The neutral helium interstitial (He<sub>i</sub>) in ordered Mg<sub>0.625</sub>Zn<sub>0.375</sub> (P6<sub>3</sub>/mcm) (32-atom host supercell, chemical potentials taken from the elemental phases) was studied in DFT (r2SCAN), where its formation energy equals 1.26 eV. Within DFT (r2SCAN), a neutral Mo vacancy (site 5 of 5) in NbWMo14 (P4/mmm) (32-atom cell, from the pure elements) is found to have a formation energy of 3.25 eV. A neutral vacant nitrogen site (Va<sub>N</sub>) (site 6 of 6) in HfZr<sub>4</sub>TiN<sub>6</sub> (P3m1) (36-atom host supercell, chemical potentials taken from the elemental phases) was studied in r²SCAN+SOC, where its formation energy equals 3.59 eV. A neutral vacant nickel site (Va<sub>Ni</sub>) in Ni<sub>2</sub>VPO<sub>7</sub> (Cm) (33-atom host supercell, chemical potentials taken from the elemental phases) was studied in DFT (LDA) (remark: doubtful: it includes the strain energy of another functional's geometry), where its formation energy equals 1.38 eV. Within r²SCAN+D3(BJ)-ATM+SOC, a neutral Mo vacancy in Zr2MoRh (P4/mmm) (32-atom cell, from the pure elements) (remark: doubtful: it includes the strain energy of another functional's geometry) is found to have a formation energy of 1.89 eV. Within MACE-MPA-0 (machine-learned potential), a neutral vacant germanium site (Va<sub>Ge</sub>) in ordered Nb<sub>2</sub>BSn<sub>0.5</sub>Ge<sub>0.5</sub> (P-6m2) (32-atom host supercell, chemical potentials taken from the elemental phases) is found to have a formation energy of 2.55 eV. A neutral In-on-Ga antisite (next to 1 In and 3 Se) in In2Ga2SeTe3 (P3m1) (32-atom cell, from the pure elements) was studied in DFT (LDA) (remark: doubtful: it includes the strain energy of another functional's geometry), where its formation energy equals -0.33 eV. Within DFT (r2SCAN), a neutral Zn vacancy in Ag6ZnGa (P4/mmm) (32-atom cell, from the pure elements) is found to have a formation energy of 0.72 eV.